K5SrTaP4 (Cc) was studied in r2SCAN+rVV10, where its mean Bader charge (K) equals 0.75 e, its mean Bader charge (Sr) equals 1.44 e, its mean Bader charge (Ta) equals 1.54 e and its mean Bader charge (P) equals -1.68 e. Within DFT-r2SCAN, EuCuSeF (P4/nmm) is found to have a mean Bader charge (Eu) of 1.58 e, a mean Bader charge (Cu) of 0.33 e, a mean Bader charge (Se) of -1.06 e and a mean Bader charge (F) of -0.84 e.